Calculated properties

HgCd$_3$O$_4$ (#221) by WC => calculated band gap 0.00 eV
Al$_2$GaInP$_4$ (#115) by r²SCAN => wavenumber of the lowest-lying optical phonon at the Brillouin zone centre (negative if imaginary) 74.42 1/cm, κ$_l$,avg (300 K) 33.09 W/(m·K), phonon thermal conductivity perpendicular to the c-axis at 300 K 38.20 W/(m·K), lattice thermal conductivity parallel to c (300 K) 22.88 W/(m·K), directionally averaged lattice thermal conductivity at 300 K without isotope scattering 33.49 W/(m·K)
GaInSc$_3$N$_5$ (#44) by HSE => average volume per atom 11.2 Å3/atom
Al$_6$P$_2$As$_3$Sb (#115) by r²SCAN => volumetric mass density 3.423 g/cm3, mean nearest-neighbor separation 2.446 Å, cell parameter a 4.027 Å, cell parameter along the c axis 17.06 Å, average nearest-neighbor distance at the 4-coordinate Al site 2.466 Å
In4Ga3AlP8 (P-4m2) by PET-OMat-S (machine-learned potential) => K$_0$ 68 GPa
SrScPd2Al (I-4m2) by GGA-PBEsol (remark: without LO-TO splitting) => maximum zone-center phonon frequency (no LO-TO splitting) 286 1/cm
Co2RuSi2 (I4/mmm), +2% biaxial strain in the (001) plane by GGA-PBEsol => magnetic moment per atom 0.18 μB/atom
GaAgZr$_4$ (#97) by HISS => K$_0$ 114 GPa
SnRh$_3$CaGe (#187) by mBEEF => calculated band gap 0.00 eV
CrCu$_2$S$_4$ (#121), under an applied pressure of 2 GPa by HISS => calculated E$_g$ (direct) 1.628 eV
Sn$_2$La (#227), lattice parameters set to LaIn$_2$ values by r²SCAN+SOC => density of electronic states g(E) within roughly 0.2 eV on either side of the Fermi level 0.710 states/eV per atom
ferroelectric LiTaO3 (R3c) by optPBE-vdW => calculated band gap 3.74 eV [experiment: band gap = 4.7 eV]
SrIn5 (P6/mmm), +2.25% shear strain between [11-20] and [0001] by r²SCAN => mean nearest-neighbor separation 3.155 Å, shortest In–neighbor distance in the first coordination shell 3.005 Å, maximum first-shell bond length around indium 3.934 Å
W2TiMoSe8 (P3m1) by r²SCAN+rVV10 => average volume per atom 21.0 Å3/atom
indium phosphide, shear strain of +3.6% between the [001] and [110] directions by vdW-DF-cx => calculated E$_g$ (direct) 0.404 eV [experiment: unstrained InP (cubic (-43m), F-43m): band gap = 1.35 eV]
Mo$_7$NbTa$_4$ (#139) by SevenNet-0 (machine-learned potential) => enthalpy of formation -0.25 eV per atom